Computed values

1. short-circuited Pt(111)/Hf0.5Zr0.5O2(111)/Pt(111) capacitor with the film in the ferroelectric Pca2_1 phase, 6 cation planes thick, ordered alloy, fcc Pt strained to fit the film, abrupt single-domain model, polarization counted from cubic fluorite, polarized from bottom to top, with one O vacancy just above cation plane 1 from the bottom (by its place in the cubic fluorite), on a site that is threefold in the bulk, one per 45 Å², neutral cell: r2SCAN+rVV10 (remark: not checked against measurements; an electrode reconstructed; the vacancy moved to another sort of site, and these values are for that one) net electrons gained by the bottom electrode's host atoms from the defect (QTAIM) 0.96, defect-induced Bader electron gain of the top electrode's own atoms 0.00